Cr<sub>3</sub>GaC (Pm-3m) by r2SCAN => bulk modulus 144 GPa
Ta<sub>2</sub>CAs (R3m) by r2SCAN => bulk modulus 234 GPa
C<sub>3</sub>H<sub>3</sub>NO<sub>2</sub>S<sub>2</sub> (P2<sub>1</sub>/c) by r²SCAN+rVV10 => bulk modulus 17 GPa
MnFeIr<sub>2</sub> (P4/mmm) by r2SCAN => bulk modulus 233 GPa
ordered Ni<sub>3</sub>In<sub>0.5</sub>Al<sub>0.5</sub> (P4/mmm) by r2SCAN => bulk modulus 186 GPa
Sr<sub>3</sub>Mg<sub>7</sub>Ag<sub>2</sub> (R-3m) by r2SCAN => bulk modulus 32 GPa
Cs<sub>2</sub>HAsO<sub>4</sub>·2H<sub>2</sub>O (P2<sub>1</sub>/c) by r2SCAN => bulk modulus 26 GPa
Ta<sub>4</sub>GeC<sub>2</sub>P (P-6m2) by r2SCAN => bulk modulus 239 GPa
LaMg<sub>9</sub>Pd<sub>3</sub> (C2/m) by r2SCAN => bulk modulus 60 GPa
Ba<sub>3</sub>LaMg<sub>4</sub> (P4/mmm) by r2SCAN => bulk modulus 20 GPa
Bi<sub>4</sub>V<sub>2</sub>O<sub>11</sub> (P-1) by r2SCAN => bulk modulus 54 GPa
LaRu<sub>2</sub>Sn<sub>2</sub> (I4/mmm) by r2SCAN => bulk modulus 110 GPa
ordered Ba<sub>0.25</sub>Ca<sub>0.75</sub>S (P4/mmm) by r²SCAN+rVV10 => bulk modulus 56 GPa
TbOs<sub>2</sub> (P6<sub>3</sub>/mmc) by r2SCAN => bulk modulus 226 GPa
ScGaTe<sub>3</sub> (Pnma) by r²SCAN+rVV10 => bulk modulus 27 GPa
SrPdAu4In (I-4m2) by r2SCAN => bulk modulus 103 GPa
MnFeTi(PO<sub>4</sub>)<sub>3</sub> (R3c) by r²SCAN+U => bulk modulus 142 GPa
Ag2SbTe5 (P-1) by r²SCAN+rVV10 => bulk modulus 55 GPa
Hf<sub>3</sub>MnFe<sub>8</sub> (R3m) by r2SCAN => bulk modulus 154 GPa
Sc<sub>2</sub>As (P4/nmm) by r2SCAN => bulk modulus 89 GPa
Ca<sub>3</sub>TeS<sub>2</sub> (P-3m1) by r²SCAN+rVV10 => bulk modulus 54 GPa
GeO (P2<sub>1</sub>2<sub>1</sub>2<sub>1</sub>) by r2SCAN => bulk modulus 30 GPa
SrLa<sub>4</sub>Ag<sub>5</sub> (P4/mmm) by r2SCAN => bulk modulus 49 GPa
BaCdAs<sub>2</sub>O<sub>7</sub> (P-1) by r2SCAN => bulk modulus 65 GPa